Computed values

According to r2SCAN, Ba2GeSe4 in Ama2 (-2.4% biaxial strain in the (001) plane, other dimensions held) has a static dielectric constant of 10.7.

At the PBEsol level, GeO5Sr3 in P-43m, No. 215 shows a static dielectric constant of 11.0.

At the r2SCAN level, Ba4Cl4ISb in Cm, No. 8 shows a static dielectric constant of 9.2.

At the r2SCAN level, B2CdO3S3Zr in P1, No. 1 shows a static dielectric constant of 11.3.

According to PBEsol, B4N3P in Pm, No. 6 has a static dielectric constant of 8.9.

According to PBEsol, In3AlP3As in Amm2 (-1.2% biaxial strain in the (010) plane) (remark: doubtful) has a static dielectric constant of 13.3.

According to PBEsol, F6GaSc in Fm-3m, No. 225 has a static dielectric constant of 7.0.

At the r2SCAN level, O3PdSr in Cmcm, No. 63 (remark: doubtful) shows a static dielectric constant of 15.0.

According to PBEsol, Ba2O9SrTi3 in P3m1, No. 156 has a static dielectric constant of 92.8.

At the PBEsol level, S4Sc2Sr in I422, No. 97 (constrained to the SrAl2S4 lattice) (remark: doubtful) shows a static dielectric constant of 11.9.

According to PBEsol, Br3Cl5Sr4 in Pm, No. 6 (+5.4% shear deformation between [100] and [010]) has a static dielectric constant of 6.3.

At the PBEsol level, Hf2SnGeO8 in I-4m2 shows a static dielectric constant of 21.1.

According to N12, TiSiC2 in P3m1 (remark: doubtful) has a static dielectric constant of 24.2.

According to PBEsol, PbHfO3 (lead hafnate) in Ima2, No. 46 has a static dielectric constant of 29.1. As measured, PbHfO3 (perovskite) has a static permittivity of 100.

According to r2SCAN, LiInO2 in I-42d has a static dielectric constant of 7.8.

At the r2SCAN level, K2NiF4-type Ca2SiO4 in I4/mmm (+1% biaxial strain in the (100) plane) shows a static dielectric constant of 15.6.

At the r2SCAN level, Cu2HfMgTe4 in I-42m, No. 121 (-1% isotropic strain within the (001) plane) (remark: doubtful) shows a static dielectric constant of 10.8.

At the PBEsol level, BaCF in C2/m, No. 12 (+2.4% isotropic strain within the (001) plane) shows a static dielectric constant of 9.6.

According to r2SCAN, Al3As2CuTe2 in P-4m2, No. 115 (remark: doubtful) has a static dielectric constant of 10.3.

At the r2SCAN level, Cl2Cs2F4Pt in I4/mmm, No. 139 shows a static dielectric constant of 6.0.

According to r2SCAN+D4, Al3InS6 in Cm, No. 8 has a static dielectric constant of 6.7.

According to PBEsol, La2Br4ICl in Amm2 has a static dielectric constant of 8.7.

At the PBEsol level, huanzalaite (magnesium tungstate) shows a static dielectric constant of 13.8. Measurements on it find a static permittivity of 18 (298 K, eps11 component, 5-500 kHz).

According to r2SCAN, AlGaHgSe3Te in P1, No. 1 has a static dielectric constant of 12.2.

According to r2SCAN+D3(BJ)-ATM, spinel zinc gallate has a static dielectric constant of 10.4. In experiments on ZnGa2O4 (Fd-3m), the static permittivity is 9.8 (spinel, at 9 GHz, depends on ceramic density).

At the PBEsol level, SnS2 (tin disulfide) in I-42d, No. 122 shows a static dielectric constant of 10.1. Experimentally, SnS2 (P-3m1) has a static permittivity of 6.2 (along c, infrared reflectivity).

According to r2SCAN+D3(BJ), scheelite-type ScVO4 in I41/a has a static dielectric constant of 21.2.

According to PBEsol, SeTe5Zn6 in P3m1, No. 156 (remark: doubtful) has a static dielectric constant of 11.1.

According to r2SCAN+D4, tetragonal silver cadmium iodide in I-42m, No. 121 (+2.4% isotropic strain within the (100) plane) has a static dielectric constant of 6.4.

According to LDA, CdF6He2Ti in Fm-3m, No. 225 has a static dielectric constant of 6.8.

At the PBEsol level, SiO2 (silica) in C2, No. 5 (-0.75% uniaxial deformation along [100]) shows a static dielectric constant of 3.5. As measured, unstrained SiO2 (phase not stated) has a static permittivity of 3.9.

According to r2SCAN, AlGeIn3O8 in Cm, No. 8 has a static dielectric constant of 12.8.